Computed values

formula; space group; theory; remark; result
CsRbAs₂F₈; C2; DD-RSH-CAM; -; calculated bandgap energy 9.33 eV
V₂In; I4/mmm; r²SCAN+rVV10; -; "ρ_0λ within the basal plane 8.821 10⁻¹⁶ Ω m²; c-axis resistivity–mean free path product 50.38 10⁻¹⁶ Ω m²"
LiCdSeI; R3m; mBJ; doubtful; directionally averaged hole effective mass (harmonic mean) 0.504 m₀
ZrTa2SiC2; P63mc; MACE-MPA-0 (machine-learned potential); -; "VRH shear modulus G 129.4 GPa; Hill-averaged Young's modulus 327.6 GPa; C11 395.4 GPa; C12 143.6 GPa; C13 170.0 GPa; C33 341.2 GPa"
Cs2RbTlCl4; I4/mmm; hybrid DFT (HSE06); -; calculated bandgap energy 4.97 eV
gold cyanide; P6mm; MS-PBEl; -; calculated minimum direct band gap 1.322 eV
VRuF₆; R3̄; PET-OMat-S (machine-learned potential); -; "VRH shear modulus G 27.51 GPa; Hill-averaged Young's modulus 63.56 GPa; C11 61.55 GPa; C12 -6.83 GPa; C13 29.36 GPa; C33 80.51 GPa"
ScIr₂AgB₂; Cmmm; hybrid DFT (HSE06); without LO-TO splitting; highest Γ-point phonon frequency 672 cm^-1